Relaxed structures from a DFT study of CH3CH2CH2CH adsorbed on Rh(100)

They can include metastable forms and reference structures, such as a clean host or a free molecule. Learned potentials proposed many of the starting structures, and made any amorphous part.

A slab (C4H8Rh80), relaxed in rev-vdW-DF2 with the first 48 atoms held:
92
Lattice="10.7803 0 0 0 10.7803 0 0 0 25" pbc="T T F"
Rh 0 0 6
Rh 2.695 0 6
Rh 5.39 0 6
Rh 8.085 0 6
Rh 0 2.695 6
Rh 2.695 2.695 6
Rh 5.39 2.695 6
Rh 8.085 2.695 6
Rh 0 5.39 6
Rh 2.695 5.39 6
Rh 5.39 5.39 6
Rh 8.085 5.39 6
Rh 0 8.085 6
Rh 2.695 8.085 6
Rh 5.39 8.085 6
Rh 8.085 8.085 6
Rh 1.347 1.347 7.906
Rh 4.043 1.347 7.906
Rh 6.738 1.347 7.906
Rh 9.433 1.347 7.906
Rh 1.347 4.043 7.906
Rh 4.043 4.043 7.906
Rh 6.738 4.043 7.906
Rh 9.433 4.043 7.906
Rh 1.347 6.738 7.906
Rh 4.043 6.738 7.906
Rh 6.738 6.738 7.906
Rh 9.433 6.738 7.906
Rh 1.347 9.433 7.906
Rh 4.043 9.433 7.906
Rh 6.738 9.433 7.906
Rh 9.433 9.433 7.906
Rh 0 0 9.811
Rh 2.695 0 9.811
Rh 5.39 0 9.811
Rh 8.085 0 9.811
Rh 0 2.695 9.811
Rh 2.695 2.695 9.811
Rh 5.39 2.695 9.811
Rh 8.085 2.695 9.811
Rh 0 5.39 9.811
Rh 2.695 5.39 9.811
Rh 5.39 5.39 9.811
Rh 8.085 5.39 9.811
Rh 0 8.085 9.811
Rh 2.695 8.085 9.811
Rh 5.39 8.085 9.811
Rh 8.085 8.085 9.811
Rh 1.348 1.348 11.735
Rh 4.044 1.347 11.739
Rh 6.742 1.346 11.732
Rh 9.435 1.352 11.741
Rh 1.346 4.041 11.732
Rh 6.738 4.04 11.738
Rh 9.433 4.037 11.739
Rh 4.041 4.05 11.74
Rh 1.347 6.737 11.728
Rh 4.043 6.743 11.729
Rh 6.735 6.733 11.732
Rh 9.432 6.739 11.729
Rh 1.345 9.434 11.729
Rh 4.042 9.435 11.731
Rh 6.741 9.431 11.728
Rh 9.434 9.433 11.731
Rh 2.67 5.411 13.547
Rh 2.689 10.771 13.549
Rh 5.399 10.769 13.548
Rh 0.001 0.002 13.555
Rh 8.085 0 13.554
Rh 0.018 2.696 13.561
Rh 5.364 2.696 13.639
Rh 8.077 2.692 13.56
Rh 5.406 5.411 13.562
Rh 8.094 5.391 13.554
Rh 10.775 5.389 13.553
Rh 0.003 8.085 13.555
Rh 2.695 8.089 13.553
Rh 5.39 8.091 13.554
Rh 8.082 8.085 13.555
Rh 2.727 2.71 13.651
C 4.057 2.775 15.199
H 4.3 4.904 15.589
H 4.035 1.805 15.736
C 4.093 3.947 16.145
H 6.794 3.001 16.161
H 6.797 4.772 16.305
H 3.08 4.08 16.576
C 6.566 3.837 16.847
C 5.109 3.809 17.294
H 7.252 3.764 17.703
H 4.898 2.87 17.834
H 4.925 4.629 18.008

A slab (C4H8Rh80), relaxed in rev-vdW-DF2 with the first 48 atoms held:
92
Lattice="10.7803 0 0 0 10.7803 0 0 0 25" pbc="T T F"
Rh 0 0 6
Rh 2.695 0 6
Rh 5.39 0 6
Rh 8.085 0 6
Rh 0 2.695 6
Rh 2.695 2.695 6
Rh 5.39 2.695 6
Rh 8.085 2.695 6
Rh 0 5.39 6
Rh 2.695 5.39 6
Rh 5.39 5.39 6
Rh 8.085 5.39 6
Rh 0 8.085 6
Rh 2.695 8.085 6
Rh 5.39 8.085 6
Rh 8.085 8.085 6
Rh 1.347 1.347 7.906
Rh 4.043 1.347 7.906
Rh 6.738 1.347 7.906
Rh 9.433 1.347 7.906
Rh 1.347 4.043 7.906
Rh 4.043 4.043 7.906
Rh 6.738 4.043 7.906
Rh 9.433 4.043 7.906
Rh 1.347 6.738 7.906
Rh 4.043 6.738 7.906
Rh 6.738 6.738 7.906
Rh 9.433 6.738 7.906
Rh 1.347 9.433 7.906
Rh 4.043 9.433 7.906
Rh 6.738 9.433 7.906
Rh 9.433 9.433 7.906
Rh 0 0 9.811
Rh 2.695 0 9.811
Rh 5.39 0 9.811
Rh 8.085 0 9.811
Rh 0 2.695 9.811
Rh 2.695 2.695 9.811
Rh 5.39 2.695 9.811
Rh 8.085 2.695 9.811
Rh 0 5.39 9.811
Rh 2.695 5.39 9.811
Rh 5.39 5.39 9.811
Rh 8.085 5.39 9.811
Rh 0 8.085 9.811
Rh 2.695 8.085 9.811
Rh 5.39 8.085 9.811
Rh 8.085 8.085 9.811
Rh 1.346 1.347 11.734
Rh 4.043 1.348 11.728
Rh 6.737 1.349 11.731
Rh 9.437 1.347 11.737
Rh 1.354 4.037 11.721
Rh 4.042 4.043 11.735
Rh 9.44 4.038 11.728
Rh 6.743 4.051 11.743
Rh 1.341 6.738 11.732
Rh 4.029 6.737 11.739
Rh 6.721 6.737 11.73
Rh 9.42 6.74 11.716
Rh 1.351 9.438 11.725
Rh 4.041 9.433 11.735
Rh 6.742 9.425 11.742
Rh 9.44 9.437 11.731
Rh 0.008 0 13.556
Rh 5.389 0.001 13.556
Rh 8.083 0.016 13.553
Rh 0.008 2.706 13.553
Rh 2.691 2.695 13.555
Rh 5.389 2.694 13.556
Rh 8.086 2.679 13.554
Rh 2.679 5.385 13.554
Rh 5.372 5.387 13.557
Rh 8.064 5.36 13.582
Rh 10.747 5.398 13.627
Rh 2.682 8.091 13.554
Rh 5.371 8.088 13.556
Rh 8.058 8.121 13.584
Rh 10.747 8.056 13.634
Rh 2.693 10.778 13.554
H 8.508 6.747 14.818
C 9.755 6.721 14.825
H 10.65 9.404 15.8
C 10.029 6.696 16.325
H 0.329 6.527 16.483
H 9.504 5.821 16.749
H 8.575 8.251 16.723
C 10.546 9.143 16.877
C 9.589 7.973 17.064
H 0.774 8.904 17.249
H 10.189 10.048 17.39
H 9.505 7.736 18.138

A slab (C4H8Rh80), relaxed in rev-vdW-DF2 with the first 48 atoms held:
92
Lattice="10.7803 0 0 0 10.7803 0 0 0 25" pbc="T T F"
Rh 0 0 6
Rh 2.695 0 6
Rh 5.39 0 6
Rh 8.085 0 6
Rh 0 2.695 6
Rh 2.695 2.695 6
Rh 5.39 2.695 6
Rh 8.085 2.695 6
Rh 0 5.39 6
Rh 2.695 5.39 6
Rh 5.39 5.39 6
Rh 8.085 5.39 6
Rh 0 8.085 6
Rh 2.695 8.085 6
Rh 5.39 8.085 6
Rh 8.085 8.085 6
Rh 1.347 1.347 7.906
Rh 4.043 1.347 7.906
Rh 6.738 1.347 7.906
Rh 9.433 1.347 7.906
Rh 1.347 4.043 7.906
Rh 4.043 4.043 7.906
Rh 6.738 4.043 7.906
Rh 9.433 4.043 7.906
Rh 1.347 6.738 7.906
Rh 4.043 6.738 7.906
Rh 6.738 6.738 7.906
Rh 9.433 6.738 7.906
Rh 1.347 9.433 7.906
Rh 4.043 9.433 7.906
Rh 6.738 9.433 7.906
Rh 9.433 9.433 7.906
Rh 0 0 9.811
Rh 2.695 0 9.811
Rh 5.39 0 9.811
Rh 8.085 0 9.811
Rh 0 2.695 9.811
Rh 2.695 2.695 9.811
Rh 5.39 2.695 9.811
Rh 8.085 2.695 9.811
Rh 0 5.39 9.811
Rh 2.695 5.39 9.811
Rh 5.39 5.39 9.811
Rh 8.085 5.39 9.811
Rh 0 8.085 9.811
Rh 2.695 8.085 9.811
Rh 5.39 8.085 9.811
Rh 8.085 8.085 9.811
Rh 1.352 1.34 11.742
Rh 9.431 1.347 11.734
Rh 4.05 1.352 11.731
Rh 6.741 1.353 11.725
Rh 1.346 4.044 11.731
Rh 4.047 4.042 11.737
Rh 6.736 4.042 11.734
Rh 9.433 4.043 11.728
Rh 1.352 6.745 11.742
Rh 4.05 6.733 11.728
Rh 6.744 6.732 11.721
Rh 9.432 6.738 11.735
Rh 1.331 9.432 11.73
Rh 4.03 9.435 11.716
Rh 6.731 9.433 11.732
Rh 9.419 9.432 11.739
Rh 2.668 0.035 13.584
Rh 8.072 0.006 13.553
Rh 10.761 0.003 13.556
Rh 2.693 2.712 13.553
Rh 5.398 2.695 13.556
Rh 8.083 2.693 13.554
Rh 10.779 2.696 13.556
Rh -0.001 5.389 13.556
Rh 2.696 5.374 13.554
Rh 5.398 5.401 13.553
Rh 8.082 5.39 13.555
Rh 2.673 8.055 13.581
Rh 5.356 8.093 13.628
Rh 8.069 8.08 13.554
Rh 10.762 8.082 13.557
Rh 5.356 10.75 13.635
H 3.117 9.444 14.818
C 4.364 9.415 14.826
H 5.254 1.318 15.79
C 4.636 9.392 16.326
H 5.716 9.222 16.485
H 3.182 0.167 16.728
H 4.11 8.518 16.75
C 5.154 1.061 16.869
C 4.199 10.671 17.063
H 6.164 0.823 17.238
H 4.799 1.967 17.381
H 4.121 10.436 18.138

A slab (C4H8Rh80), relaxed in rev-vdW-DF2 with the first 48 atoms held:
92
Lattice="10.7803 0 0 0 10.7803 0 0 0 25" pbc="T T F"
Rh 0 0 6
Rh 2.695 0 6
Rh 5.39 0 6
Rh 8.085 0 6
Rh 0 2.695 6
Rh 2.695 2.695 6
Rh 5.39 2.695 6
Rh 8.085 2.695 6
Rh 0 5.39 6
Rh 2.695 5.39 6
Rh 5.39 5.39 6
Rh 8.085 5.39 6
Rh 0 8.085 6
Rh 2.695 8.085 6
Rh 5.39 8.085 6
Rh 8.085 8.085 6
Rh 1.347 1.347 7.906
Rh 4.043 1.347 7.906
Rh 6.738 1.347 7.906
Rh 9.433 1.347 7.906
Rh 1.347 4.043 7.906
Rh 4.043 4.043 7.906
Rh 6.738 4.043 7.906
Rh 9.433 4.043 7.906
Rh 1.347 6.738 7.906
Rh 4.043 6.738 7.906
Rh 6.738 6.738 7.906
Rh 9.433 6.738 7.906
Rh 1.347 9.433 7.906
Rh 4.043 9.433 7.906
Rh 6.738 9.433 7.906
Rh 9.433 9.433 7.906
Rh 0 0 9.811
Rh 2.695 0 9.811
Rh 5.39 0 9.811
Rh 8.085 0 9.811
Rh 0 2.695 9.811
Rh 2.695 2.695 9.811
Rh 5.39 2.695 9.811
Rh 8.085 2.695 9.811
Rh 0 5.39 9.811
Rh 2.695 5.39 9.811
Rh 5.39 5.39 9.811
Rh 8.085 5.39 9.811
Rh 0 8.085 9.811
Rh 2.695 8.085 9.811
Rh 5.39 8.085 9.811
Rh 8.085 8.085 9.811
Rh 1.349 1.349 11.731
Rh 4.042 1.348 11.728
Rh 6.739 1.347 11.734
Rh 9.428 1.347 11.737
Rh 4.043 4.043 11.735
Rh 6.731 4.036 11.721
Rh 9.425 4.038 11.728
Rh 1.343 4.051 11.743
Rh 1.364 6.737 11.731
Rh 4.056 6.737 11.739
Rh 6.744 6.738 11.732
Rh 9.446 6.739 11.716
Rh 1.343 9.425 11.742
Rh 4.045 9.433 11.735
Rh 6.734 9.438 11.725
Rh 9.425 9.437 11.732
Rh 0.002 0.017 13.553
Rh 2.697 0.001 13.556
Rh 2.696 2.694 13.556
Rh 5.394 2.695 13.555
Rh 8.077 2.706 13.553
Rh 10.779 2.679 13.554
Rh 0.021 5.36 13.581
Rh 2.714 5.387 13.557
Rh 5.406 5.385 13.554
Rh 8.119 5.399 13.627
Rh 0.027 8.121 13.583
Rh 2.715 8.088 13.557
Rh 5.404 8.091 13.554
Rh 8.12 8.055 13.636
Rh 5.392 10.779 13.554
Rh 8.078 10.779 13.556
C 9.111 6.72 14.827
H 10.357 6.747 14.819
H 8.214 9.398 15.801
C 8.839 6.692 16.327
H 7.759 6.522 16.485
H 9.365 5.817 16.749
H 10.293 8.247 16.727
C 8.322 9.14 16.879
C 9.278 7.969 17.067
H 7.314 8.903 17.256
H 8.681 10.045 17.389
H 9.362 7.732 18.14

A slab (C4H8Rh80), relaxed in rev-vdW-DF2 with the first 48 atoms held:
92
Lattice="10.7803 0 0 0 10.7803 0 0 0 25" pbc="T T F"
Rh 0 0 6
Rh 2.695 0 6
Rh 5.39 0 6
Rh 8.085 0 6
Rh 0 2.695 6
Rh 2.695 2.695 6
Rh 5.39 2.695 6
Rh 8.085 2.695 6
Rh 0 5.39 6
Rh 2.695 5.39 6
Rh 5.39 5.39 6
Rh 8.085 5.39 6
Rh 0 8.085 6
Rh 2.695 8.085 6
Rh 5.39 8.085 6
Rh 8.085 8.085 6
Rh 1.347 1.347 7.906
Rh 4.043 1.347 7.906
Rh 6.738 1.347 7.906
Rh 9.433 1.347 7.906
Rh 1.347 4.043 7.906
Rh 4.043 4.043 7.906
Rh 6.738 4.043 7.906
Rh 9.433 4.043 7.906
Rh 1.347 6.738 7.906
Rh 4.043 6.738 7.906
Rh 6.738 6.738 7.906
Rh 9.433 6.738 7.906
Rh 1.347 9.433 7.906
Rh 4.043 9.433 7.906
Rh 6.738 9.433 7.906
Rh 9.433 9.433 7.906
Rh 0 0 9.811
Rh 2.695 0 9.811
Rh 5.39 0 9.811
Rh 8.085 0 9.811
Rh 0 2.695 9.811
Rh 2.695 2.695 9.811
Rh 5.39 2.695 9.811
Rh 8.085 2.695 9.811
Rh 0 5.39 9.811
Rh 2.695 5.39 9.811
Rh 5.39 5.39 9.811
Rh 8.085 5.39 9.811
Rh 0 8.085 9.811
Rh 2.695 8.085 9.811
Rh 5.39 8.085 9.811
Rh 8.085 8.085 9.811
Rh 1.341 1.346 11.74
Rh 4.044 1.349 11.738
Rh 6.736 1.347 11.73
Rh 9.428 1.348 11.729
Rh 1.35 4.043 11.738
Rh 4.044 4.046 11.733
Rh 6.739 4.046 11.728
Rh 9.437 4.041 11.732
Rh 1.353 6.737 11.739
Rh 4.038 6.739 11.741
Rh 6.738 6.739 11.731
Rh 9.431 6.737 11.73
Rh 1.349 9.431 11.732
Rh 4.042 9.433 11.735
Rh 6.737 9.43 11.728
Rh 9.434 9.433 11.729
Rh 5.403 2.704 13.548
Rh 5.401 10.773 13.549
Rh 10.761 10.758 13.548
Rh 2.683 0.03 13.649
Rh 8.083 0 13.553
Rh 2.697 2.667 13.639
Rh 8.081 2.695 13.554
Rh 10.761 2.71 13.561
Rh 0 5.397 13.554
Rh 2.698 5.381 13.561
Rh 5.391 5.39 13.554
Rh 8.086 5.387 13.555
Rh 0.001 8.081 13.553
Rh 2.694 8.103 13.561
Rh 5.389 8.086 13.555
Rh 8.085 8.088 13.555
C 2.65 1.358 15.199
H 0.531 1.598 15.634
H 3.63 1.335 15.717
C 1.496 1.391 16.169
H 2.449 4.088 16.162
H 0.681 4.096 16.352
H 1.376 0.378 16.601
C 1.629 3.862 16.869
C 1.664 2.405 17.315
H 1.727 4.548 17.723
H 2.615 2.192 17.833
H 0.861 2.223 18.049
